Computed values

Q: What does DFT-r2SCAN give for NaAuGe (Imm2)?
A: The V_zz(Ge) is -2.48 ×10²¹ V/m², the η of the EFG at Ge is 0.29, the abs(C_Q) for Ge is 11.8 MHz and the highest-frequency Ge NQR line is 1.95 MHz.

Q: What does DFT-r2SCAN give for monoclinic La3Ga4Ge4 (P2/m)?
A: The density of states at the Fermi level is 0.14 per eV per atom.